Simulation summary

1. Mo2N (I41/amd): PBE+D3 spin moment per Mo atom 0.00 μB
2. δ-MoN (P63mc, No. 186): RPBE spin moment per Mo atom 0.00 μB
3. red bronze KMo3O9 (C2/m, No. 12): r²SCAN+D4 spin moment per Mo atom 0.00 μB
4. MoOCl2 (C2/m): BLYP (remark: it relaxed far from the starting structure) spin moment per Mo atom 0.00 μB